DFT results

r2SCAN gives NiZr₂AsP (P6₃/mmc) a stiffness coefficient c11 of 287 GPa, a stiffness coefficient c12 of 111 GPa, a stiffness coefficient c13 of 112 GPa, a stiffness coefficient c33 of 203 GPa and a stiffness coefficient c44 of 104 GPa.
r2SCAN predicts that NiZr₅Sb₉ (P4/n) has a stiffness coefficient c16 of -22.6 GPa.
r2SCAN predicts that NiScGe (Pnma) has a stiffness coefficient c11 of 213 GPa, a stiffness coefficient c12 of 63.3 GPa, a stiffness coefficient c13 of 74.8 GPa, a stiffness coefficient c22 of 245 GPa, a stiffness coefficient c23 of 123 GPa and a stiffness coefficient c33 of 229 GPa.
r²SCAN+rVV10 predicts that MnBa₂S₄ (Pnma) has a stiffness coefficient c44 of 15.5 GPa, a stiffness coefficient c55 of 13.3 GPa and a stiffness coefficient c66 of 20.8 GPa.
r²SCAN+U gives AgCu3Mn4O12 (Im-3) a stiffness coefficient c11 of 342 GPa, a stiffness coefficient c12 of 141 GPa and a stiffness coefficient c44 of 97.9 GPa.
r2SCAN predicts that GaNbTiC (P6₃mc) has a stiffness coefficient c11 of 328 GPa, a stiffness coefficient c12 of 100 GPa, a stiffness coefficient c13 of 104 GPa, a stiffness coefficient c33 of 288 GPa and a stiffness coefficient c44 of 129 GPa.
r2SCAN predicts that Ba2MgZn4Ge3 (P-4m2) has a stiffness coefficient c11 of 97.8 GPa, a stiffness coefficient c12 of 29.3 GPa, a stiffness coefficient c13 of 37.2 GPa, a stiffness coefficient c33 of 85.3 GPa, a stiffness coefficient c44 of 42.0 GPa and a stiffness coefficient c66 of 39.4 GPa.
r²SCAN+rVV10 gives C16H18N2O (P-1) a stiffness coefficient c44 of 4.1 GPa, a stiffness coefficient c55 of 3.2 GPa, a stiffness coefficient c66 of 6.2 GPa, a stiffness coefficient c14 of 0.1 GPa, a stiffness coefficient c15 of 1.7 GPa and a stiffness coefficient c16 of -2.1 GPa.